We ran HSEsol on a (100)-oriented surface of Ga₅As₂Sb₃ (space group Imm2, no. 44) (4.2 Å film) and found that its ionisation energy is 5.45 eV.
When a (112̄0)-oriented surface of Al₃P₂As (space group P3m1, no. 156) (9.9 Å film) is calculated with DFT (PBE), the ionisation energy is 5.55 eV.
We ran AM05 on a sheet of Zn4PbGe3O8 (remark: doubtful) and found that its ionisation energy is 4.30 eV.
We ran PBE+D3(BJ) on the (10-10) surface of MgZnO2 (space group R-3m) (3.5 Å film) and found that its ionisation energy is 5.45 eV.
When a (112̄0)-oriented surface of AgInTe₂ (space group R3m, no. 160) (7.0 Å film) is calculated with DFT (PBE), the ionisation energy is 5.02 eV.
When the (11-20) surface of wurtzite AlP (space group P63mc) (13.5 Å film) is calculated with PBEsol+D3(BJ), the ionisation energy is 5.55 eV.
We ran HSE06@PBE on a (112̄0)-oriented surface of w-BN (5.1 Å film) and found that its ionisation energy is 7.46 eV.
When a (001)-oriented surface of baddeleyite (ZrO₂) (5.3 Å film) is calculated with HSE06@PBE, the ionisation energy is 8.26 eV.
We ran HSE06 hybrid DFT on a (110)-oriented surface of InSb (14.1 Å film) and found that its ionisation energy is 4.89 eV. When the (110) surface of InSb (F-43m) is measured, the ionisation energy is 4.77 eV (single crystal, (110) face, 300 K, p-type, 5e14 cm-3, photoelectric emission).
When a (112̄0)-oriented surface of AgSbSeTe (space group P3m1, no. 156) (8.5 Å film) is calculated with HSE06@PBE, the ionisation energy is 5.44 eV.
When a (112̄0)-oriented surface of CaGaAl₂As (space group P3m1, no. 156) (8.5 Å film) is calculated with DFT-LDA, the ionisation energy is 3.94 eV.
We ran DFT (PBEsol) on a sheet of GeSb₂SeTe₃ (remark: doubtful) and found that its ionisation energy is 4.97 eV.